Q: What does r2SCAN give for MgNb2S4 (Pnnm)?
A: The high-frequency dielectric constant ε∞ is 11.9, the ionic part of the relative permittivity is 2.01, the refr. index is 3.44, the birefringence magnitude is 1.257, the electronic zero-frequency reflectivity R(0) is 0.302 and the optical polarizability is 23.7 Å³ per formula unit.

Q: What does r²SCAN+rVV10 give for InRhF6 (C2/m)?
A: The root-mean-square displacement of In along one axis at 0 K is 0.039 Å, the root-mean-square displacement of Rh along one axis at 0 K is 0.034 Å and the root-mean-square displacement of F along one axis at 0 K is 0.065 Å.